Computed values

Cu3(PO4)2 [No. 2] | r2SCAN+U (remark: without scattering by spins) | a-axis lattice thermal conductivity κ_lat at 300 K (r2SCAN+U, phonon BTE) 6.07 W/m-K | b-axis κ_L at 300 K from the phonon BTE with r2SCAN+U 3.76 W/m-K | c-axis lattice thermal conductivity at 300 K from the Boltzmann transport equation with r2SCAN+U 5.63 W/m-K | maximum directional κ_L at 300 K from the r2SCAN+U phonon Boltzmann transport equation 6.79 W/m-K | κ_l,avg (300 K, isotopically pure, BTE, r²SCAN+U) 5.10 W/m-K
Sr2Ti3O8 [No. 12] | r2SCAN's bands fitted to HSE06's (with spin-orbit coupling) | HSE06+SOC band gap of the bands used 4.47 eV
FeIrBr6 [P-31c] | r2SCAN+U+rVV10 | B_0 22 GPa
NbV3O8 [No. 8] | HSE06 | theoretical E_g^dir 2.42 eV | theoretical band gap including spin-orbit coupling 2.36 eV | crystallographic density D_x 4.28 g/cm^3 | formation energy with respect to competing phases 22 meV atom⁻¹
Sn4As3 [No. 166] | r2SCAN+rVV10 | crystallographic density D_x 6.66 g/cm^3 | formation energy with respect to competing phases -7 meV atom⁻¹ | cohesive energy E_c 3.38 eV per atom | DOS at E_F 0.26 per eV per atom
BaO3 [No. 41] | PBE0 | ε_inf 2.75 | frequency of the lowest-lying optic mode at the zone centre 55 cm-1 | maximum zone-center phonon frequency with LO-TO splitting 966 cm-1
Y3Cu2Ga [No. 63] | r²SCAN | V/N 22.3 Å³/atom
AlTe [No. 194] | strained cells' levels (r2SCAN, without spin-orbit coupling) | valence-band deformation potential 3.3 eV
Rb2Te3 [Pnma] | Meep, on r2SCAN+rVV10 with the gap of HSE06 | wire-grid polarizer extinction ratio at 193 nm 23.6 dB | WGP transmittance at 193 nm 28 %
Rb2SiAs2 [No. 72] | perturbation theory (r2SCAN) | ε_inf specified in the AMSET settings 5.4
TiVGaC [No. 164] | r²SCAN | formation enthalpy -0.71 eV per atom
Lu2ZrO5 [No. 15], (11-2) facet | r²SCAN | surface formation energy 1.23 J/m2
Mg5Te4S [I-4m2] | r2SCAN+rVV10 | B_0 42 GPa
KAgNb4P2S20 [P1] | HSEsol (remark: without LO-TO splitting) | highest optical phonon frequency at Γ 632 cm-1
Cu2MgSiSe2S2 [No. 5] | Boltzmann equation in the hybrid HSE06 | coherence fraction κ_C/κ_L at 300 K (HSE06, BTE) 2.69 % | lattice thermal conductivity anisotropy ratio κ_max/κ_min at 300 K (BTE, HSE06) 1.14 | phonon thermal conductivity κ_ph at 300 K in the direction of poorest heat conduction, calculated with HSE06 3.92 W/m-K | phonon ⟨Γ/ω⟩ at 300 K (HSE06, BTE) 3.00 % | average lattice thermal conductivity at 300 K from the Boltzmann transport equation (HSE06) 4.18 W/m-K
CuZn2GaTe4 [No. 121] | HSE06 | theoretical E_g^dir 1.68 eV | theoretical band gap including spin-orbit coupling 1.42 eV | crystallographic density D_x 5.67 g/cm^3 | formation energy with respect to competing phases 3 meV atom⁻¹
Tl2TiO3 [No. 62] | Meep, on r2SCAN with the gap of HSE06 | flat-lens zone efficiency η under 365 nm illumination 76 %
LiCuAl2Te4 [I-4] | r2SCAN+rVV10 | net magnetic moment μ 0.00 Bohr magnetons per atom
PbLu2Te4 [No. 10] | r2SCAN+rVV10 | B_0 39 GPa
YMg30NiO32 [No. 123] | r2SCAN+U (remark: the magnetic order is undecided) | net magnetic moment μ 0.02 Bohr magnetons per atom
CaFeTeO6 [No. 149] | r²SCAN | formation enthalpy -1.80 eV per atom
V2Si2O7 [P-1] | r²SCAN | phonon MFP at 50% of cumulative κ_L at 300 K from the Boltzmann transport equation with r2SCAN 22.8 nm | relative weight of four-phonon processes in the scattering of heat-conducting phonons at 300 K (r2SCAN Boltzmann transport) 16.1 %
AgCuCdSnS4 [No. 82] | HSE06 | theoretical E_g^dir 1.11 eV
chalcostibite CuSbS2 [No. 62] | AMSET without the carriers' screening of phonons (r2SCAN's bands fitted to HSE06's, with spin-orbit coupling) | polar optical phonon (POP) fraction of intrinsic electron scattering at 600 K 84 % | thermoelectric power factor (PF) anisotropy ratio, best/worst axis, with electron doping optimised for the best axis (AMSET, T = 600 K) 8.9 | (S²σ)_max along the best-performing axis (n-type, T = 600 K, AMSET) 51.5 μW/(cm K²) | σ (AMSET, n_e = 10¹⁹ cm⁻³, T = 600 K) 26 S/cm | electron drift mobility μ computed using AMSET at a carrier density of 10¹⁹ cm⁻³ and 600 K 17 cm² V⁻¹ s⁻¹